Calculated properties

BaCuRuAs2 (I-4m2), +1% biaxial strain in the (001) plane; r²SCAN; atomic volume: 21.5 Å³/atom
BaTiO2S (P4/mmm), at 10 GPa; PBE; atomic volume: 15.2 Å³/atom
Heusler Co2MnSi (Fm-3m); r²SCAN; C12: 177.6 GPa; C44: 167.3 GPa; maximum local spin moment: 3.077 μB; νH: 0.268; longitudinal sound velocity vl (polycrystalline): 7.314 km s⁻¹; polycrystalline transverse sound velocity: 4.116 km s⁻¹; vs measured: ordered moment = 3.6 μB (L21, for Mn)
B2 WMo; optB88-vdW (remark: doubtful: the k-mesh, or the interpolation on it, may be too coarse); mean magnitude of the group velocity on the Fermi surface: 6.268 10⁵ m/s